Calculated properties

MACE-MPA-0+D3(BJ) (machine-learned potential) run on monoclinic Mg5HgO6 in No. 12 finished: enthalpy of formation = -2.5 eV per atom